DFT results

| crystal | symmetry | case | theory | m_h* (harmonic average over directions) [m_0] |
|---|---|---|---|---|
| orthorhombic In2AlNP2 | Imm2 | - | r2SCAN | 0.166 |
| orthorhombic ScSCl | Pmmn | two-dimensional structure, 3 layers | TASK | 0.517 |